When Ti2SSe2Te [P3m1] is calculated with HSE06+D3(BJ), the V/N is 21 Å^3/atom. When Ba4SeS2Te [Pmmm] is calculated with MACE-MPA-0 (machine-learned potential), the V/N is 37 Å^3/atom. We ran r²SCAN on KCu4P3 [R-3m, No. 166] and found that its V/N is 17 Å^3/atom. When cubic Zr2C is calculated with rMS-RPBEl, the V/N is 17 Å^3/atom.